Relaxed structures from a DFT study of H2O adsorbed on Ir(111) precovered with 3.1 acac per nm²

They can include metastable forms and reference structures, such as a clean host or a free molecule. Learned potentials proposed many of the starting structures, and made any amorphous part.

A slab (C25H37Ir150O11), relaxed in rev-vdW-DF2 with the first 100 atoms held:
223
Lattice="13.643 0 0 -6.8215 11.8152 0 0 0 30" pbc="T T F"
Ir 1.364 0.788 6
Ir 4.093 0.788 6
Ir 6.821 0.788 6
Ir 9.55 0.788 6
Ir 12.279 0.788 6
Ir 0 3.151 6
Ir 2.729 3.151 6
Ir 5.457 3.151 6
Ir 8.186 3.151 6
Ir 10.914 3.151 6
Ir -1.364 5.514 6
Ir 1.364 5.514 6
Ir 4.093 5.514 6
Ir 6.822 5.514 6
Ir 9.55 5.514 6
Ir -2.729 7.877 6
Ir 0 7.877 6
Ir 2.729 7.877 6
Ir 5.457 7.877 6
Ir 8.186 7.877 6
Ir -4.093 10.24 6
Ir -1.364 10.24 6
Ir 1.364 10.24 6
Ir 4.093 10.24 6
Ir 6.822 10.24 6
Ir 0 0 8.228
Ir 2.729 0 8.228
Ir 5.457 0 8.228
Ir 8.186 0 8.228
Ir 10.914 0 8.228
Ir -1.364 2.363 8.228
Ir 1.364 2.363 8.228
Ir 4.093 2.363 8.228
Ir 6.822 2.363 8.228
Ir 9.55 2.363 8.228
Ir -2.729 4.726 8.228
Ir 0 4.726 8.228
Ir 2.729 4.726 8.228
Ir 5.457 4.726 8.228
Ir 8.186 4.726 8.228
Ir -4.093 7.089 8.228
Ir -1.364 7.089 8.228
Ir 1.364 7.089 8.228
Ir 4.093 7.089 8.228
Ir 6.821 7.089 8.228
Ir -5.457 9.452 8.228
Ir -2.729 9.452 8.228
Ir 0 9.452 8.228
Ir 2.729 9.452 8.228
Ir 5.457 9.452 8.228
Ir 0 1.575 10.456
Ir 2.729 1.575 10.456
Ir 5.457 1.575 10.456
Ir 8.186 1.575 10.456
Ir 10.914 1.575 10.456
Ir -1.364 3.938 10.456
Ir 1.364 3.938 10.456
Ir 4.093 3.938 10.456
Ir 6.822 3.938 10.456
Ir 9.55 3.938 10.456
Ir -2.729 6.301 10.456
Ir 0 6.301 10.456
Ir 2.729 6.301 10.456
Ir 5.457 6.301 10.456
Ir 8.186 6.301 10.456
Ir -4.093 8.665 10.456
Ir -1.364 8.665 10.456
Ir 1.364 8.665 10.456
Ir 4.093 8.665 10.456
Ir 6.821 8.665 10.456
Ir -5.457 11.027 10.456
Ir -2.729 11.027 10.456
Ir 0 11.027 10.456
Ir 2.729 11.027 10.456
Ir 5.457 11.027 10.456
Ir 1.364 0.788 12.684
Ir 4.093 0.788 12.684
Ir 6.821 0.788 12.684
Ir 9.55 0.788 12.684
Ir 12.279 0.788 12.684
Ir 0 3.151 12.684
Ir 2.729 3.151 12.684
Ir 5.457 3.151 12.684
Ir 8.186 3.151 12.684
Ir 10.914 3.151 12.684
Ir -1.364 5.514 12.684
Ir 1.364 5.514 12.684
Ir 4.093 5.514 12.684
Ir 6.822 5.514 12.684
Ir 9.55 5.514 12.684
Ir -2.729 7.877 12.684
Ir 0 7.877 12.684
Ir 2.729 7.877 12.684
Ir 5.457 7.877 12.684
Ir 8.186 7.877 12.684
Ir -4.093 10.24 12.684
Ir -1.364 10.24 12.684
Ir 1.364 10.24 12.684
Ir 4.093 10.24 12.684
Ir 6.822 10.24 12.684
Ir 2.717 0.019 14.91
Ir -1.353 2.373 14.908
Ir 1.35 2.377 14.943
Ir 4.078 2.371 14.92
Ir 6.835 2.365 14.915
Ir 9.554 2.367 14.91
Ir -2.711 4.727 14.93
Ir -0.003 4.748 14.904
Ir 2.721 4.74 14.944
Ir 5.454 4.724 14.907
Ir 8.195 4.714 14.896
Ir -4.08 7.071 14.899
Ir -1.355 7.097 14.929
Ir 1.375 7.095 14.949
Ir 4.086 7.088 14.903
Ir 6.814 7.093 14.927
Ir -2.714 9.444 14.878
Ir 2.738 9.449 14.933
Ir 8.167 9.448 14.88
Ir 0.014 9.454 14.882
Ir -1.357 11.811 14.873
Ir 1.375 11.812 14.927
Ir 4.095 11.804 14.925
Ir 6.819 11.806 14.894
Ir 5.451 9.445 14.951
Ir 5.448 1.539 17.047
Ir 10.927 1.59 17.044
Ir 8.193 6.312 17.047
Ir -4.102 8.655 17.017
Ir -2.747 11.039 17.027
Ir -0.037 1.573 17.091
Ir 2.729 1.556 17.115
Ir 8.154 1.561 17.119
Ir 4.089 3.925 17.09
Ir 6.809 3.923 17.077
Ir 1.356 3.955 17.091
Ir -2.764 6.301 17.122
Ir -0.015 6.322 17.127
Ir 5.472 6.268 17.127
Ir 6.817 8.635 17.125
Ir -1.419 8.691 17.075
Ir 1.338 8.702 17.134
Ir 4.071 8.681 17.128
Ir -5.424 10.984 17.101
Ir 2.746 11.057 17.117
Ir -1.329 3.932 17.235
Ir 9.552 3.921 17.159
Ir 2.749 6.354 17.209
Ir -0.072 11.022 17.164
Ir 5.49 11.056 17.189
O -1.359 9.235 19.035
O -0.298 1.14 19.057
O 0.935 3.88 19.082
O 3.835 8.267 19.11
C -0.305 10.134 19.104
C 6.337 11.583 19.128
O 8.356 1.591 19.237
O 4.237 3.909 19.203
O 6.992 4.139 19.202
C -0.386 4.32 19.18
C -0.325 5.89 19.177
C 4.954 6.18 19.174
O -2.633 6.499 19.228
C 3.562 6.911 19.17
C 1.004 9.271 19.157
O 2.703 10.941 19.211
C -5.894 10.96 19.166
O 2.592 1.786 19.331
C 9.357 3.774 19.279
O 7.138 8.649 19.252
H 1.759 2.339 19.42
H 3.316 2.436 19.52
C 8.148 4.594 19.523
H 0.751 8.378 19.743
C 7.851 9.611 19.683
H -5.209 11.64 19.691
C 9.07 2.433 19.826
H 10.213 4.232 19.777
C 4.807 4.866 19.807
H 0.562 6.162 19.754
C -1.509 6.465 19.8
H 5.63 6.827 19.753
C 2.07 10.034 19.809
H -1.523 11.637 20.03
C -0.565 11.131 20.223
H 7.046 0.075 20.285
H -1.122 2.628 20.298
H 7.454 6.489 20.288
H -3.801 9.259 20.3
H 5.249 10.142 20.329
C 5.469 11.22 20.317
H 4.52 11.762 20.267
C -0.981 3.705 20.439
H 2.425 5.536 20.418
H 9.223 6.243 20.36
C 2.753 6.586 20.418
C 8.248 5.756 20.463
H 1.875 7.23 20.503
H -1.924 4.18 20.739
C -4.801 9.324 20.772
H 10.584 1.838 21.202
C 9.517 2.115 21.223
C -1.454 6.968 21.214
H -1.104 8.013 21.178
H -0.644 10.599 21.192
H 6.001 11.498 21.249
H -0.26 3.855 21.266
C 5.09 4.622 21.265
H 3.373 6.774 21.314
H 8.625 8.369 21.265
C 2.333 9.891 21.284
H 5.681 3.7 21.366
H 3.209 9.238 21.413
H 8.159 5.368 21.499
H -4.765 10.143 21.505
H 8.94 1.273 21.625
H 5.623 5.46 21.727
H -2.453 6.964 21.671
H 2.574 10.867 21.724
H 4.138 4.469 21.796
H -0.749 6.383 21.821
H 1.479 9.44 21.806
H 9.424 2.993 21.88

A slab (C25H37Ir150O11), relaxed in rev-vdW-DF2 with the first 100 atoms held:
223
Lattice="13.643 0 0 -6.8215 11.8152 0 0 0 30" pbc="T T F"
Ir 1.364 0.788 6
Ir 4.093 0.788 6
Ir 6.821 0.788 6
Ir 9.55 0.788 6
Ir 12.279 0.788 6
Ir 0 3.151 6
Ir 2.729 3.151 6
Ir 5.457 3.151 6
Ir 8.186 3.151 6
Ir 10.914 3.151 6
Ir -1.364 5.514 6
Ir 1.364 5.514 6
Ir 4.093 5.514 6
Ir 6.822 5.514 6
Ir 9.55 5.514 6
Ir -2.729 7.877 6
Ir 0 7.877 6
Ir 2.729 7.877 6
Ir 5.457 7.877 6
Ir 8.186 7.877 6
Ir -4.093 10.24 6
Ir -1.364 10.24 6
Ir 1.364 10.24 6
Ir 4.093 10.24 6
Ir 6.822 10.24 6
Ir 0 0 8.228
Ir 2.729 0 8.228
Ir 5.457 0 8.228
Ir 8.186 0 8.228
Ir 10.914 0 8.228
Ir -1.364 2.363 8.228
Ir 1.364 2.363 8.228
Ir 4.093 2.363 8.228
Ir 6.822 2.363 8.228
Ir 9.55 2.363 8.228
Ir -2.729 4.726 8.228
Ir 0 4.726 8.228
Ir 2.729 4.726 8.228
Ir 5.457 4.726 8.228
Ir 8.186 4.726 8.228
Ir -4.093 7.089 8.228
Ir -1.364 7.089 8.228
Ir 1.364 7.089 8.228
Ir 4.093 7.089 8.228
Ir 6.821 7.089 8.228
Ir -5.457 9.452 8.228
Ir -2.729 9.452 8.228
Ir 0 9.452 8.228
Ir 2.729 9.452 8.228
Ir 5.457 9.452 8.228
Ir 0 1.575 10.456
Ir 2.729 1.575 10.456
Ir 5.457 1.575 10.456
Ir 8.186 1.575 10.456
Ir 10.914 1.575 10.456
Ir -1.364 3.938 10.456
Ir 1.364 3.938 10.456
Ir 4.093 3.938 10.456
Ir 6.822 3.938 10.456
Ir 9.55 3.938 10.456
Ir -2.729 6.301 10.456
Ir 0 6.301 10.456
Ir 2.729 6.301 10.456
Ir 5.457 6.301 10.456
Ir 8.186 6.301 10.456
Ir -4.093 8.665 10.456
Ir -1.364 8.665 10.456
Ir 1.364 8.665 10.456
Ir 4.093 8.665 10.456
Ir 6.821 8.665 10.456
Ir -5.457 11.027 10.456
Ir -2.729 11.027 10.456
Ir 0 11.027 10.456
Ir 2.729 11.027 10.456
Ir 5.457 11.027 10.456
Ir 1.364 0.788 12.684
Ir 4.093 0.788 12.684
Ir 6.821 0.788 12.684
Ir 9.55 0.788 12.684
Ir 12.279 0.788 12.684
Ir 0 3.151 12.684
Ir 2.729 3.151 12.684
Ir 5.457 3.151 12.684
Ir 8.186 3.151 12.684
Ir 10.914 3.151 12.684
Ir -1.364 5.514 12.684
Ir 1.364 5.514 12.684
Ir 4.093 5.514 12.684
Ir 6.822 5.514 12.684
Ir 9.55 5.514 12.684
Ir -2.729 7.877 12.684
Ir 0 7.877 12.684
Ir 2.729 7.877 12.684
Ir 5.457 7.877 12.684
Ir 8.186 7.877 12.684
Ir -4.093 10.24 12.684
Ir -1.364 10.24 12.684
Ir 1.364 10.24 12.684
Ir 4.093 10.24 12.684
Ir 6.822 10.24 12.684
Ir 2.717 0.015 14.911
Ir 8.195 0.008 14.934
Ir -1.35 2.374 14.903
Ir 1.352 2.377 14.94
Ir 4.078 2.371 14.918
Ir 6.832 2.37 14.923
Ir 9.557 2.36 14.893
Ir -2.708 4.741 14.915
Ir 2.72 4.74 14.944
Ir 5.456 4.727 14.902
Ir 8.195 4.722 14.896
Ir -0.004 4.751 14.901
Ir -1.358 7.1 14.932
Ir 1.375 7.098 14.947
Ir 4.086 7.09 14.902
Ir 9.546 7.066 14.923
Ir -2.721 9.438 14.886
Ir 8.167 9.438 14.888
Ir 0.013 9.458 14.883
Ir 2.739 9.452 14.934
Ir -1.359 11.813 14.874
Ir 4.096 11.8 14.921
Ir 6.82 11.802 14.892
Ir 6.835 7.083 14.951
Ir 5.453 9.44 14.956
Ir 5.443 1.534 17.045
Ir 10.927 1.584 17.035
Ir -4.112 8.648 17.037
Ir -2.755 11.034 17.032
Ir -0.033 1.578 17.077
Ir 2.729 1.558 17.115
Ir 8.166 1.582 17.122
Ir 4.081 3.929 17.081
Ir 6.778 3.932 17.077
Ir 9.585 3.907 17.086
Ir 1.355 3.957 17.095
Ir -2.754 6.307 17.113
Ir -0.013 6.324 17.127
Ir 5.441 6.289 17.094
Ir 6.826 8.634 17.133
Ir -1.415 8.697 17.078
Ir 1.337 8.709 17.135
Ir 4.064 8.685 17.132
Ir -5.429 10.981 17.108
Ir 2.741 11.067 17.117
Ir -1.329 3.938 17.214
Ir 8.187 6.215 17.238
Ir 2.738 6.358 17.211
Ir -0.071 11.031 17.159
Ir 5.491 11.062 17.195
O -0.282 1.178 19.042
O -1.354 9.258 19.037
O 0.909 3.869 19.083
C 9.261 4.057 19.132
O 6.92 4.296 19.088
C 4.953 6.201 19.144
O 3.826 8.274 19.11
C -0.3 10.154 19.101
C 6.32 11.631 19.128
O 8.352 1.805 19.225
O 4.268 3.912 19.184
C -0.407 4.322 19.168
C 8.084 5.066 19.165
C -0.325 5.89 19.175
O -2.624 6.528 19.214
C 3.568 6.911 19.174
C 1.01 9.29 19.158
C -5.914 10.975 19.162
O 2.692 10.977 19.209
O 2.601 1.798 19.329
O 7.064 8.688 19.256
H 1.763 2.342 19.424
H 3.323 2.454 19.514
H 10.117 4.504 19.646
H 5.642 6.855 19.694
C 7.731 9.648 19.743
H -5.226 11.643 19.697
C 8.897 2.78 19.795
C 4.887 4.864 19.763
H 0.565 6.147 19.755
C -1.505 6.481 19.793
H 0.763 8.399 19.75
C 2.066 10.067 19.809
H -1.51 11.674 20.009
H 7.061 0.116 20.246
C -0.551 11.17 20.204
H 11.337 0.084 20.269
H -1.199 2.633 20.255
C 5.442 11.315 20.324
C -1.058 3.71 20.399
H 2.449 5.522 20.422
C 8.139 5.976 20.377
H 9.098 6.507 20.377
C 2.769 6.575 20.423
H 7.338 6.718 20.366
H 5.179 10.248 20.354
H 1.887 7.214 20.517
H -2.015 4.188 20.64
H -4.054 9.305 20.679
C -5.112 9.405 20.988
C 5.176 4.624 21.221
C -1.456 6.982 21.207
H -1.1 8.026 21.175
H -0.623 10.658 21.184
H 10.251 2.285 21.35
C 9.196 2.596 21.256
H 5.773 3.707 21.32
H -0.38 3.861 21.262
H 8.062 5.377 21.305
H 3.396 6.762 21.316
C 2.319 9.946 21.287
H 5.984 11.588 21.251
H 3.203 9.307 21.431
H 8.225 8.484 21.497
H 8.562 1.807 21.682
H 5.707 5.464 21.68
H -2.459 6.982 21.654
H -5.173 10.266 21.668
H 2.539 10.934 21.715
H 9.082 3.534 21.817
H 4.223 4.468 21.751
H -0.759 6.392 21.819
H 1.469 9.488 21.808

A slab (C25H37Ir150O11), relaxed in rev-vdW-DF2 with the first 100 atoms held:
223
Lattice="13.643 0 0 -6.8215 11.8152 0 0 0 30" pbc="T T F"
Ir 1.364 0.788 6
Ir 4.093 0.788 6
Ir 6.821 0.788 6
Ir 9.55 0.788 6
Ir 12.279 0.788 6
Ir 0 3.151 6
Ir 2.729 3.151 6
Ir 5.457 3.151 6
Ir 8.186 3.151 6
Ir 10.914 3.151 6
Ir -1.364 5.514 6
Ir 1.364 5.514 6
Ir 4.093 5.514 6
Ir 6.822 5.514 6
Ir 9.55 5.514 6
Ir -2.729 7.877 6
Ir 0 7.877 6
Ir 2.729 7.877 6
Ir 5.457 7.877 6
Ir 8.186 7.877 6
Ir -4.093 10.24 6
Ir -1.364 10.24 6
Ir 1.364 10.24 6
Ir 4.093 10.24 6
Ir 6.822 10.24 6
Ir 0 0 8.228
Ir 2.729 0 8.228
Ir 5.457 0 8.228
Ir 8.186 0 8.228
Ir 10.914 0 8.228
Ir -1.364 2.363 8.228
Ir 1.364 2.363 8.228
Ir 4.093 2.363 8.228
Ir 6.822 2.363 8.228
Ir 9.55 2.363 8.228
Ir -2.729 4.726 8.228
Ir 0 4.726 8.228
Ir 2.729 4.726 8.228
Ir 5.457 4.726 8.228
Ir 8.186 4.726 8.228
Ir -4.093 7.089 8.228
Ir -1.364 7.089 8.228
Ir 1.364 7.089 8.228
Ir 4.093 7.089 8.228
Ir 6.821 7.089 8.228
Ir -5.457 9.452 8.228
Ir -2.729 9.452 8.228
Ir 0 9.452 8.228
Ir 2.729 9.452 8.228
Ir 5.457 9.452 8.228
Ir 0 1.575 10.456
Ir 2.729 1.575 10.456
Ir 5.457 1.575 10.456
Ir 8.186 1.575 10.456
Ir 10.914 1.575 10.456
Ir -1.364 3.938 10.456
Ir 1.364 3.938 10.456
Ir 4.093 3.938 10.456
Ir 6.822 3.938 10.456
Ir 9.55 3.938 10.456
Ir -2.729 6.301 10.456
Ir 0 6.301 10.456
Ir 2.729 6.301 10.456
Ir 5.457 6.301 10.456
Ir 8.186 6.301 10.456
Ir -4.093 8.665 10.456
Ir -1.364 8.665 10.456
Ir 1.364 8.665 10.456
Ir 4.093 8.665 10.456
Ir 6.821 8.665 10.456
Ir -5.457 11.027 10.456
Ir -2.729 11.027 10.456
Ir 0 11.027 10.456
Ir 2.729 11.027 10.456
Ir 5.457 11.027 10.456
Ir 1.364 0.788 12.684
Ir 4.093 0.788 12.684
Ir 6.821 0.788 12.684
Ir 9.55 0.788 12.684
Ir 12.279 0.788 12.684
Ir 0 3.151 12.684
Ir 2.729 3.151 12.684
Ir 5.457 3.151 12.684
Ir 8.186 3.151 12.684
Ir 10.914 3.151 12.684
Ir -1.364 5.514 12.684
Ir 1.364 5.514 12.684
Ir 4.093 5.514 12.684
Ir 6.822 5.514 12.684
Ir 9.55 5.514 12.684
Ir -2.729 7.877 12.684
Ir 0 7.877 12.684
Ir 2.729 7.877 12.684
Ir 5.457 7.877 12.684
Ir 8.186 7.877 12.684
Ir -4.093 10.24 12.684
Ir -1.364 10.24 12.684
Ir 1.364 10.24 12.684
Ir 4.093 10.24 12.684
Ir 6.822 10.24 12.684
Ir 2.717 0.019 14.91
Ir -1.353 2.374 14.908
Ir 1.35 2.377 14.943
Ir 4.078 2.371 14.92
Ir 6.834 2.365 14.915
Ir 9.554 2.368 14.91
Ir -2.712 4.727 14.93
Ir -0.003 4.749 14.904
Ir 2.721 4.74 14.944
Ir 5.453 4.725 14.907
Ir 8.195 4.715 14.896
Ir -4.08 7.072 14.899
Ir -1.356 7.097 14.929
Ir 1.375 7.095 14.949
Ir 4.086 7.088 14.903
Ir 6.814 7.094 14.927
Ir -2.714 9.444 14.878
Ir 2.738 9.449 14.932
Ir 8.167 9.448 14.88
Ir 0.014 9.454 14.882
Ir -1.357 11.811 14.873
Ir 1.374 11.813 14.927
Ir 4.095 11.804 14.925
Ir 6.819 11.806 14.894
Ir 5.451 9.445 14.951
Ir 5.448 1.539 17.047
Ir 10.927 1.59 17.044
Ir 8.193 6.312 17.048
Ir -4.103 8.656 17.018
Ir -2.748 11.039 17.027
Ir -0.037 1.574 17.09
Ir 2.729 1.556 17.116
Ir 8.155 1.562 17.119
Ir 4.088 3.925 17.091
Ir 6.809 3.923 17.077
Ir 1.356 3.955 17.091
Ir -2.764 6.301 17.122
Ir -0.015 6.322 17.127
Ir 5.471 6.268 17.127
Ir 6.817 8.635 17.125
Ir -1.419 8.692 17.075
Ir 1.338 8.702 17.134
Ir 4.071 8.681 17.128
Ir -5.425 10.983 17.102
Ir 2.746 11.057 17.117
Ir -1.329 3.933 17.235
Ir 9.551 3.922 17.159
Ir 2.748 6.355 17.209
Ir -0.073 11.023 17.164
Ir 5.489 11.057 17.19
O -1.359 9.235 19.035
O -0.296 1.142 19.057
O 0.934 3.88 19.082
O 3.835 8.267 19.11
C -0.306 10.134 19.104
C 6.334 11.587 19.128
O 8.356 1.591 19.237
O 4.237 3.909 19.203
O 6.993 4.138 19.202
C -0.386 4.321 19.18
C -0.325 5.891 19.177
C 4.954 6.18 19.174
O -2.632 6.501 19.227
C 3.561 6.911 19.171
C 1.004 9.271 19.157
O 2.703 10.941 19.211
C -5.897 10.958 19.166
O 2.592 1.785 19.332
C 9.357 3.775 19.279
O 7.13 8.649 19.251
H 1.758 2.338 19.42
H 3.315 2.436 19.52
C 8.149 4.596 19.519
H 0.751 8.378 19.743
C 7.835 9.611 19.691
H -5.212 11.636 19.693
C 9.067 2.435 19.828
H 10.213 4.233 19.777
C 4.807 4.867 19.807
H 0.562 6.162 19.755
C -1.509 6.467 19.8
H 5.63 6.828 19.752
C 2.07 10.034 19.809
H -1.524 11.637 20.03
C -0.566 11.131 20.222
H 7.045 0.076 20.284
H -1.124 2.629 20.297
H 7.449 6.488 20.285
H 5.241 10.151 20.331
C 5.465 11.228 20.318
H 4.519 11.774 20.268
C -0.982 3.707 20.439
H 2.424 5.536 20.419
H 9.22 6.252 20.35
C 2.752 6.586 20.419
H -3.832 9.264 20.357
C 8.247 5.76 20.458
H 1.875 7.23 20.504
H -1.925 4.182 20.739
C -4.844 9.329 20.805
H 10.577 1.853 21.215
C 9.508 2.12 21.227
C -1.454 6.969 21.214
H -1.09 8.009 21.18
H -0.645 10.6 21.192
H 5.999 11.505 21.25
H -0.261 3.855 21.266
C 5.092 4.622 21.265
H 3.374 6.773 21.315
H 8.572 8.375 21.296
C 2.333 9.892 21.284
H 5.679 3.698 21.365
H 3.205 9.233 21.414
H 8.165 5.371 21.494
H -4.827 10.15 21.535
H 8.935 1.274 21.626
H 5.629 5.459 21.725
H -2.456 6.979 21.665
H 2.579 10.867 21.724
H 4.14 4.473 21.797
H -0.76 6.375 21.824
H 1.476 9.446 21.806
H 9.402 2.998 21.883

A slab (C25H35Ir150O10), relaxed in rev-vdW-DF2 with the first 100 atoms held:
220
Lattice="13.643 0 0 -6.8215 11.8152 0 0 0 30" pbc="T T F"
Ir 1.364 0.788 6
Ir 4.093 0.788 6
Ir 6.821 0.788 6
Ir 9.55 0.788 6
Ir 12.279 0.788 6
Ir 0 3.151 6
Ir 2.729 3.151 6
Ir 5.457 3.151 6
Ir 8.186 3.151 6
Ir 10.914 3.151 6
Ir -1.364 5.514 6
Ir 1.364 5.514 6
Ir 4.093 5.514 6
Ir 6.822 5.514 6
Ir 9.55 5.514 6
Ir -2.729 7.877 6
Ir 0 7.877 6
Ir 2.729 7.877 6
Ir 5.457 7.877 6
Ir 8.186 7.877 6
Ir -4.093 10.24 6
Ir -1.364 10.24 6
Ir 1.364 10.24 6
Ir 4.093 10.24 6
Ir 6.822 10.24 6
Ir 0 0 8.228
Ir 2.729 0 8.228
Ir 5.457 0 8.228
Ir 8.186 0 8.228
Ir 10.914 0 8.228
Ir -1.364 2.363 8.228
Ir 1.364 2.363 8.228
Ir 4.093 2.363 8.228
Ir 6.822 2.363 8.228
Ir 9.55 2.363 8.228
Ir -2.729 4.726 8.228
Ir 0 4.726 8.228
Ir 2.729 4.726 8.228
Ir 5.457 4.726 8.228
Ir 8.186 4.726 8.228
Ir -4.093 7.089 8.228
Ir -1.364 7.089 8.228
Ir 1.364 7.089 8.228
Ir 4.093 7.089 8.228
Ir 6.821 7.089 8.228
Ir -5.457 9.452 8.228
Ir -2.729 9.452 8.228
Ir 0 9.452 8.228
Ir 2.729 9.452 8.228
Ir 5.457 9.452 8.228
Ir 0 1.575 10.456
Ir 2.729 1.575 10.456
Ir 5.457 1.575 10.456
Ir 8.186 1.575 10.456
Ir 10.914 1.575 10.456
Ir -1.364 3.938 10.456
Ir 1.364 3.938 10.456
Ir 4.093 3.938 10.456
Ir 6.822 3.938 10.456
Ir 9.55 3.938 10.456
Ir -2.729 6.301 10.456
Ir 0 6.301 10.456
Ir 2.729 6.301 10.456
Ir 5.457 6.301 10.456
Ir 8.186 6.301 10.456
Ir -4.093 8.665 10.456
Ir -1.364 8.665 10.456
Ir 1.364 8.665 10.456
Ir 4.093 8.665 10.456
Ir 6.821 8.665 10.456
Ir -5.457 11.027 10.456
Ir -2.729 11.027 10.456
Ir 0 11.027 10.456
Ir 2.729 11.027 10.456
Ir 5.457 11.027 10.456
Ir 1.364 0.788 12.684
Ir 4.093 0.788 12.684
Ir 6.821 0.788 12.684
Ir 9.55 0.788 12.684
Ir 12.279 0.788 12.684
Ir 0 3.151 12.684
Ir 2.729 3.151 12.684
Ir 5.457 3.151 12.684
Ir 8.186 3.151 12.684
Ir 10.914 3.151 12.684
Ir -1.364 5.514 12.684
Ir 1.364 5.514 12.684
Ir 4.093 5.514 12.684
Ir 6.822 5.514 12.684
Ir 9.55 5.514 12.684
Ir -2.729 7.877 12.684
Ir 0 7.877 12.684
Ir 2.729 7.877 12.684
Ir 5.457 7.877 12.684
Ir 8.186 7.877 12.684
Ir -4.093 10.24 12.684
Ir -1.364 10.24 12.684
Ir 1.364 10.24 12.684
Ir 4.093 10.24 12.684
Ir 6.822 10.24 12.684
Ir 8.194 0.01 14.935
Ir -1.348 2.375 14.906
Ir 1.346 2.384 14.933
Ir 4.082 2.38 14.901
Ir 6.831 2.371 14.926
Ir 9.557 2.36 14.897
Ir -2.71 4.743 14.915
Ir 5.454 4.728 14.91
Ir 8.193 4.723 14.898
Ir -0.002 4.75 14.908
Ir -1.36 7.101 14.932
Ir 1.375 7.098 14.947
Ir 4.085 7.089 14.906
Ir 9.544 7.067 14.923
Ir -2.721 9.439 14.887
Ir 8.166 9.438 14.89
Ir 0.013 9.459 14.883
Ir 2.739 9.452 14.934
Ir -4.108 11.814 14.881
Ir -1.358 11.814 14.874
Ir 4.096 11.802 14.922
Ir 6.818 11.802 14.894
Ir 2.718 4.74 14.953
Ir 6.833 7.083 14.955
Ir 5.453 9.437 14.956
Ir 5.423 1.537 17.049
Ir 2.738 1.554 17.044
Ir 10.93 1.587 17.037
Ir -4.113 8.655 17.035
Ir -2.765 11.047 17.034
Ir -0.016 1.582 17.093
Ir 8.165 1.582 17.123
Ir 1.359 3.93 17.127
Ir 4.07 3.904 17.104
Ir 6.774 3.933 17.081
Ir 9.585 3.908 17.086
Ir -2.756 6.311 17.114
Ir -0.014 6.329 17.122
Ir 5.437 6.286 17.1
Ir 6.828 8.64 17.139
Ir -1.418 8.701 17.076
Ir 1.334 8.71 17.136
Ir 4.063 8.686 17.133
Ir -5.425 11.005 17.114
Ir 2.737 11.069 17.118
Ir -1.331 3.942 17.209
Ir 8.186 6.218 17.233
Ir 2.733 6.359 17.207
Ir -0.073 11.035 17.157
Ir 5.488 11.055 17.184
O -0.367 1.175 19.04
O -1.359 9.263 19.035
O 0.895 3.898 19.08
C 9.272 4.055 19.133
O 6.932 4.298 19.079
C 4.929 6.193 19.144
O 3.821 8.279 19.11
C -0.304 10.158 19.1
C 6.291 11.625 19.13
O 8.355 1.806 19.225
O 4.244 3.894 19.184
C -0.402 4.35 19.171
C 8.092 5.059 19.166
C -0.333 5.925 19.169
O -2.635 6.54 19.21
C 3.557 6.917 19.176
C 1.005 9.293 19.157
C -5.924 11.023 19.169
O 2.685 10.98 19.207
O 7.11 8.72 19.261
H 10.129 4.5 19.645
H 0.557 6.185 19.746
H 5.628 6.833 19.7
H 0.756 8.402 19.748
C 7.793 9.686 19.721
H -5.263 11.722 19.702
C 8.905 2.778 19.795
C 4.828 4.852 19.762
C -1.514 6.504 19.789
C 2.06 10.071 19.809
H -1.506 11.69 20.001
H 7.063 0.118 20.246
C -0.554 11.177 20.2
H 11.316 0.027 20.29
H -1.191 2.662 20.259
H 7.347 6.728 20.348
H 5.184 10.199 20.337
C 5.428 11.271 20.327
C -1.051 3.739 20.404
H 2.425 5.531 20.414
C 8.134 5.97 20.378
H 9.102 6.483 20.403
C 2.752 6.581 20.422
H 1.877 7.229 20.521
H -3.92 9.317 20.49
H -2.006 4.219 20.652
C -4.947 9.427 20.89
C 5.122 4.617 21.222
C -1.47 6.993 21.207
H -1.125 8.04 21.186
H -0.634 10.667 21.181
H 10.266 2.299 21.348
C 9.207 2.595 21.255
H 5.763 3.729 21.311
H -0.364 3.885 21.259
H 8.02 5.372 21.302
H 3.381 6.757 21.316
C 2.31 9.951 21.287
H 5.975 11.534 21.253
H 8.425 8.502 21.412
H 3.194 9.311 21.434
H -4.94 10.28 21.583
H 8.583 1.797 21.679
H 4.177 4.402 21.744
H 5.611 5.478 21.691
H -2.473 6.977 21.657
H 2.529 10.939 21.715
H 9.079 3.53 21.817
H -0.767 6.405 21.812
H 1.458 9.494 21.806
